When the point defect Ni_Ru (site 3 of 3) in Ru5Co2 (space group R-3m, #166) (doped with 5% nickel) is calculated with PBEsol, the mean density of states in a window of roughly ±0.4 eV centred on E_F is 1.190 states/eV per atom, the spin polarization near the Fermi level is -16.71 %, the net spin magnetisation per cell is 12 Bohr magnetons and the maximum atom-resolved spin moment is 1.587 Bohr magnetons. We ran r2SCAN on a (0001) slab of Bi3Se3O (space group P63/m, #176) (6.0 Å thick film) and found that its work function φ is 3.50 eV.